DFT results

Neutral antisite aluminum on the gallium sublattice in GaAl5Sb6 in #25 (48-atom cell, chemical potentials of the pure elements) was studied in HSE06 (remark: doubtful: it includes the strain energy of another functional's geometry), where its ΔEf equals -0.09 eV. Within r2SCAN+D3(BJ)+SOC, a neutral iridium vacancy in BaIr in #194 (Ba-rich environment, 32 atoms per supercell) (remark: doubtful: it includes the strain energy of another functional's geometry) is found to have a ΔEf of 1.34 eV. Neutral antisite aluminum on the silver sublattice (site 1 of 3) in LaAg6Al6 in #12 (26-atom cell, chemical potentials of the pure elements) was studied in r2SCAN+SOC (remark: doubtful: it includes the strain energy of another functional's geometry), where its ΔEf equals 0.09 eV. Within r2SCAN, a neutral tellurium vacancy (site 7 of 7) in MgCd5ZnTe7 in #160 (42-atom cell, chemical potentials of the pure elements) is found to have a ΔEf of 2.89 eV. Within PBEsol, a neutral gallium vacancy in Ti3Pt2Ga in #123 (24-atom cell, chemical potentials of the pure elements) is found to have a ΔEf of 2.90 eV. A neutral lithium interstitial defect in In2GaAl2As5 in #44 (30-atom cell, chemical potentials of the pure elements) was studied in PBEsol (remark: doubtful), where its ΔEf equals 0.03 eV. A neutral lead vacancy in PbCdBr2I2 in #12 (36-atom cell, chemical potentials of the pure elements) was studied in vdW-DF2 (remark: doubtful: it includes the strain energy of another functional's geometry), where its ΔEf equals 3.86 eV. A neutral helium interstitial defect in double perovskite Ba2LuSbO6 (40-atom cell, chemical potentials of the pure elements) was studied in PBEsol+D3(BJ) (remark: doubtful: it includes the strain energy of another functional's geometry), where its ΔEf equals 1.41 eV.